## wurtzite ZnO (P63mc), Ag on Zn's site next to Mg on Zn's site, charge +1, spin 1, about C1 symmetry, nucleus: Mg with 4 O at 1.93 to 1.96 Å, part of the defect, 3.35 Å from the atom with the most spin
DFT-HSE06 results
remark: the isotropic part lacks core polarization
smallest-magnitude principal value of the ²⁵Mg hyperfine tensor: 0.23 MHz
intermediate-magnitude principal value of the ²⁵Mg hyperfine tensor: 0.48 MHz
principal value of A(²⁵Mg) with the greatest magnitude: 0.49 MHz

## MgO, Ti_Mg-Al_Mg complex, charge 0, spin 3/2, about C2v symmetry, nucleus: Mg with 6 O at 2.09 to 2.33 Å, 2.95 Å from the atom with the most spin, mean of 2 alike
DFT-HSE06 results
remark: the isotropic part lacks core polarization
smallest-magnitude principal value of the ²⁵Mg hyperfine tensor: -1.69 MHz
intermediate-magnitude principal value of the ²⁵Mg hyperfine tensor: -1.72 MHz
principal value of A(²⁵Mg) with the greatest magnitude: -2.56 MHz

## baddeleyite (ZrO2), Ti_Zr-Mg_Zr complex, charge -1, spin 1/2, about C1 symmetry, nucleus: Mg with 6 O at 2.10 to 2.27 Å, part of the defect, 2.17 Å from the atom with the most spin
DFT-HSE06 results
remark: this charge is never the stable one; the isotropic part lacks core polarization
smallest-magnitude principal value of the ²⁵Mg hyperfine tensor: 1.71 MHz
intermediate-magnitude principal value of the ²⁵Mg hyperfine tensor: 2.48 MHz
principal value of A(²⁵Mg) with the greatest magnitude: 2.49 MHz